Calculated properties

When tetragonal In₂AlP₃ (I-4m2) is calculated with r²SCAN, the net magnetic moment μ is 0.0 Bohr magnetons per atom.
We ran HSE06 on monoclinic SrAlTaO₅ (C2/c) and found that its net magnetic moment μ is 0.0 Bohr magnetons per atom.
We ran r2SCAN+rVV10 on rhombohedral LiSr₃SbO₆ (R-3c) and found that its net magnetic moment μ is 0.0 Bohr magnetons per atom.
When tetragonal triiron boride (I-4) is calculated with r²SCAN, the net magnetic moment μ is 1.8 Bohr magnetons per atom.
When Sc10Ga3Te3 (P-62m) is calculated with r2SCAN+rVV10, the net magnetic moment μ is 0.0 Bohr magnetons per atom.
When rhombohedral CrMoF₆ (R-3) is calculated with r2SCAN+U, the net magnetic moment μ is 0.0 Bohr magnetons per atom.
We ran PBEsol on rhombohedral Li₄YAs₂ (R-3m) and found that its net magnetic moment μ is 0.0 Bohr magnetons per atom.
When Ag3BO3 (R32) is calculated with r²SCAN, the net magnetic moment μ is 0.0 Bohr magnetons per atom.
We ran r²SCAN on tetragonal HfZr₂Ge₂ (P4/mbm) and found that its net magnetic moment μ is 0.0 Bohr magnetons per atom.
We ran HSE06 on InGaTe (Imma) and found that its net magnetic moment μ is 0.0 Bohr magnetons per atom.
We ran r2SCAN+U+rVV10 on Ba4CaCu2O6(CO3) (Cmm2) and found that its net magnetic moment μ is 0.0 Bohr magnetons per atom.
When orthorhombic Ca₃Al₄O₉ (Cmm2) is calculated with HSE06, the net magnetic moment μ is 0.0 Bohr magnetons per atom.
When orthorhombic bismuth niobate (BiNbO₄) (Pbcn) is calculated with r2SCAN+rVV10, the net magnetic moment μ is 0.0 Bohr magnetons per atom.
We ran r2SCAN+D4 on Bi4Se2S (R-3m) and found that its net magnetic moment μ is 0.0 Bohr magnetons per atom.
When orthorhombic hafnium titanate (HfTiO₄) (P2₁2₁2) is calculated with HSE06, the net magnetic moment μ is 0.0 Bohr magnetons per atom.
When La2ON (R-3m) is calculated with PBEsol, the net magnetic moment μ is 0.0 Bohr magnetons per atom.